| crystal | symmetry | case | theory | remark | electron affinity (EA) [eV] | observed |
|---|---|---|---|---|---|---|
| Br1 Cl1 In2 | Amm2 | two-dimensional crystal, 2L | rev-vdW-DF2 | doubtful | 3.19 | - |
| θ-Al₂O₃ | - | (001) face, slab thickness = 21.7 Å | PBE+D3 | - | 3.46 | Al2O3 (amorphous): electron affinity = 3 eV |
| YSc₂In₂N₅ (yttrium scandium indium nitride) | Imm2 | (010) face, slab thickness = 4.6 Å | LDA | - | 3.12 | - |
| RbF | - | (001) film, about 11 Å thick, with Ag for the outermost Rb | r2SCAN | - | 4.29 | - |
| Ge4 S1 Se1 Te2 | Pm | two-dimensional crystal, 2L | LDA | doubtful | 4.45 | - |
| Sb2 Se1 Te2 | Pm | (010) face, slab thickness = 10.5 Å | HSE06 | - | 4.56 | - |
| CuPt-type InGaP₂ | - | (112̄0) face, slab thickness = 6.0 Å | r2SCAN | - | 4.79 | - |
| GaVC2 | P63mc | (11-20) surface, 8.2 Å film | PBE | - | 3.89 | - |